Q: What does optPBE-vdW give for VFe2Pt3 intermetallic [P4/mmm, #123]?
A: The magnetic moment is 1.00 μB/atom.

Q: What does HSE06 give for a (0 0 1)-oriented surface of manganese telluride MnTe2 [Pa-3, #205] (12.6 Å thick film) (remark: doubtful: the run may have ended in a false, metastable or unconverged electronic or spin state)?
A: The magnetic moment is 0.91 μB/atom.

Q: What does EV93 give for Ca4CoMnO12Ta2 [P-1, #2]?
A: The magnetic moment is 0.31 μB/atom.

Task: estimate the r²SCAN result for a (10-10)-oriented slab of Ca2Cu3 intermetallic (around 11 angstroms thick, outermost calcium swapped out for europium).
Answer: magnetic moment 1.02 μB/atom

Q: What does HLE16 give for a (0 0 1)-oriented surface of magnesium vanadium sulfide MgV4S8 [F-43m, #216] (4.9 Å thick film)?
A: The magnetic moment is 0.46 μB/atom.

Task: estimate the LDA result for a (10-11)-oriented surface of β-N3U2 (8.3 Å thick film).
Answer: magnetic moment 0.54 μB/atom

Task: estimate the r²SCAN result for a (10-11)-oriented surface of Fe2CoNi2 intermetallic [R-3m, #166] (8.5 Å thick film).
Answer: magnetic moment 1.82 μB/atom

Q: What does LDA give for a (1 1 0)-oriented surface of tin manganese telluride Sn2MnTe4 [C2/m, #12] (11.7 Å thick film)?
A: The magnetic moment is 0.50 μB/atom.

Task: estimate the vdW-DF2 result for Co6Ga2Al4ZnIn [C2/m].
Answer: magnetic moment 0.11 μB/atom

Q: What does GGA-PBEsol give for a (1 0 0)-oriented surface of Fe4Co4Ni5 intermetallic [I4/m, #87] (8.9 Å thick film)?
A: The magnetic moment is 1.65 μB/atom.

Q: What does HSE06 give for a (1 1 0)-oriented surface of chromium manganese iridium silicide CrMnIrSi [F-43m, #216] (8.2 Å thick film) (remark: doubtful)?
A: The magnetic moment is 0.25 μB/atom.

Task: estimate the GGA-PBEsol result for AgEuFSe [P4/nmm, #129].
Answer: magnetic moment 1.74 μB/atom

Task: estimate the GGA-PBEsol result for Ni4O4STe3 [I4mm, #107].
Answer: magnetic moment 0.02 μB/atom

Q: What does r2SCAN+rVV10 give for Ti2MnTe6 [C2/m]?
A: The magnetic moment is 0.38 μB/atom.

Task: estimate the r²SCAN result for a (10-10)-oriented surface of W2Co3Ni3 intermetallic [R32, #155] (7.7 Å thick film) (remark: doubtful).
Answer: magnetic moment 0.30 μB/atom

Q: What does r2SCAN+rVV10 give for a (0001)-oriented surface of Fe3Ni intermetallic [R-3m, #166] (4.0 Å thick film)?
A: The magnetic moment is 2.38 μB/atom.